Simulation summary

1. Sn3Ge3Si2 (space group Pm), In substituting for Sn (next to 3 Ge and 1 Sn), 1 in 12: r²SCAN+SOC (remark: doubtful: it includes the strain energy of another functional's geometry) energy of substitution 0.22 eV
2. TaRuCu2Pt2 (space group Imm2): r2SCAN meta-GGA DOS within ~0.4 eV of E_F 0.749 states/eV per atom, maximum phonon frequency at Γ (simulation cell) 378.8 cm⁻¹
3. KNaSrCaBr6 (space group R3): PET-OMAD-S (machine-learned potential) mean atomic volume 34.0 Å³ per atom
4. InGa6P7 (space group R3m), Zn substituting for Ga (site 1 of 6), 1 in 18: MACE-MPA-0 (machine-learned potential) energy of substitution 0.11 eV
5. Ba2Rh (space group P-3m1), neutral Ba vacancy (V_{Ba}), Ba-rich environment, 27 atoms per supercell: GGA-PBEsol (remark: doubtful: two programs disagree under PBEsol) energy of formation 2.09 eV
6. RbMgBO3 (space group P213), neutral Li interstitial, 24-atom cell: GGA-PBEsol computed maximum gap around the Fermi energy 3.772 eV, computed energy gap between occupied and unoccupied states 0.000 eV
7. Al4NAs3 (space group C2): HISS DOS within ~0.4 eV of E_F 0.055 states/eV per atom
8. Ni8Ga2Sb, (001)-oriented film, with a thickness of about 11 Å, orientation given in the ordered crystal's own axes: GGA-PBEsol DOS within ~0.2 eV of E_F 0.908 states/eV per atom
9. Sr2CaAu2 (space group P4/mbm), Ta substituting for Ca, 1 in 6: SevenNet-0 (machine-learned potential) energy of substitution 2.74 eV
10. Sr2IrNi3Sn4 (space group P-4m2), Co on the Ni site (Co_{Ni}) (4-fold site), 1-in-12 replacement: GGA-PBEsol energy of substitution 0.42 eV
11. IrSb (space group P63/mmc), (11-20) surface, 12.0 Å film: r²SCAN+SOC work function φ 4.95 eV
12. LiAlO2 (space group I41/amd), (110) surface, 9.6 Å film: PBEsol+D3(BJ) ionization potential (IP) 5.73 eV